First-principles data

[DFT (r2SCAN)] LaTa(PO4)2(SO4) in Cc: hole effective mass at 2° from the c axis = 1.9 mₑ, hole eff. mass (2° from bc-plane normal) = 21 mₑ, hole effective mass along the b axis = 34 mₑ
[r2SCAN+rVV10] C22H16N2O14 in P-1: hole mass mh at 15 degrees from [111] = 13 mₑ, hole mass mh at 19 degrees from [11̄0] = 25 mₑ
[DFT (r2SCAN)] BBi₃Ti₅ in P6₃/mcm: DOS(EF) (with SOC) = 0.38 per eV per atom
[r2SCAN+rVV10] Sr2IrC in Immm: unscreened Drude plasma energy = 4.27 eV, lowest principal unscreened plasma frequency = 2.09 eV, energy of the lowest-lying plasmon = 4.29 eV, extent of the optically clear region above the plasmon energy = 0.00 eV, plasmonic quality factor −ε1/ε2 at 633 nm = 0.44, absorptance averaged over the solar spectrum in the opaque limit = 51 %
[DFT (r2SCAN)] Cr₃Mo₂V₄ in P3̄m1: net magnetization = 0.05 μ_B/atom
[r2SCAN+rVV10] francium chloride (FrCl) in Pm3̄m: formation enthalpy = -2.27 eV atom⁻¹
[hybrid DFT (HSE06)] Cl₄LiLu in P2/c: calculated VBM–CBM gap = 6.16 eV
[DFT (r2SCAN)] CoCuPtTi in Pmmm: imaginary part of the dielectric constant due to interband transitions at 3 eV = 22, imaginary part of the dielectric constant due to interband transitions at 5 eV = 7.6
[r2SCAN+rVV10] CaLiPaS₄ in Imma: energy offset between the first and second valence bands = 0.38 eV
[r2SCAN+rVV10] CaScTe2 in R-3m: imaginary part of the dielectric constant due to interband transitions at 3 eV = 5.0, imaginary part of the dielectric constant due to interband transitions at 5 eV = 9.1
[r2SCAN+rVV10 shifted to the HSE06 gap] RbNa2Ag3As2 in R-3m: refractive index n (λ → ∞) = 3.18, electronic dielectric constant = 10.1, refractive index at 589 nm = 3.70, long-wavelength Δn = 0.254, birefringence (λ = 589 nm) = 0.169, direct absorption onset at α = 1 μm⁻¹ = 1.05 eV
[DFT (r2SCAN)] IrPt₂Sn₄ in R3̄m: real permittivity ε′ at 633 nm = -0.43, ε2 at 633 nm = 14
[DFT (r2SCAN)] AlCuPt₆ in P4/mmm: 400–700 nm absorption cross section per volume of a sphere in water in the small-particle limit = 14 μm²/μm³, 700–1350 nm absorption cross section per volume of a sphere in water in the small-particle limit = 3.8 μm²/μm³
[DFT (r2SCAN)] YNiZn2 in Cmcm: density of states at the Fermi level = 0.58 per eV per atom
[r2SCAN+rVV10] CeLaSe₄Tl₂ in P2/m: Vzz(La) = 3.72 ×10²¹ V/m², La quadrupolar asymmetry parameter ηQ = 0.11, La quadrupolar coupling constant CQ (absolute value) = 18.5 MHz, highest-frequency La NQR line = 3.97 MHz
[r2SCAN shifted to the HSE06 gap] Y2HgOsO8 in Cmmm: refractive index n along [100] at λ = 589 nm = 3.32, index of refraction along b at a wavelength of 589 nm = 3.13, c-axis refractive index at 589 nm = 4.32
[DFT (r2SCAN)] Nb₃Se₆V in P6₃22: net magnetization = 0.20 μ_B/atom
[r2SCAN+U] LaTiSi2O7 in C2: hole effective density of states (Nv) at room temperature = 1.8e+21 cm⁻³, ΔE to next VB (same spin) = 2.38 eV, separation of the valence-band edges of the two spin channels = 2.44 eV
[r2SCAN+rVV10 shifted to the HSE06 gap] BrCl₃PtTl₂ in Amm2: refractive index n (λ → ∞) = 2.03, electronic dielectric constant = 4.11, refractive index at 589 nm = 2.09, long-wavelength Δn = 0.104, birefringence (λ = 589 nm) = 0.113, direct absorption onset at α = 1 μm⁻¹ = 4.44 eV
[DFT (r2SCAN)] Fe₂Pd₃ in I4/mmm: minimum Fe–Pd interatomic distance = 2.64 angstrom
[DFT (r2SCAN)] Ge₂Ni₉V in P4/mmm: 400–700 nm absorption cross section per volume of a sphere in water in the small-particle limit = 13 μm²/μm³, 700–1350 nm absorption cross section per volume of a sphere in water in the small-particle limit = 2.4 μm²/μm³
[r2SCAN+rVV10] Cl₁₄HfNa in P1: shortest Cl–Cl bond length = 2.00 angstrom, minimum Hf–Cl interatomic distance = 2.38 angstrom, minimum Na–Cl interatomic distance = 2.73 angstrom
[r2SCAN+rVV10] C₈H₁₆Cl₂S₂Se in C2/c: electron eff. mass (13° off the (100) normal) = 0.89 mₑ, electron effective mass along b = 1.9 mₑ, conduction-band effective mass at 13° from the c axis = 16 mₑ
[DFT (r2SCAN)] Ba(AsF3)(AsF6)2 in P212121: average Bader volume of Ba = 24.3 Å3, average Bader volume of As = 9.1 Å3, average Bader volume of F = 15.2 Å3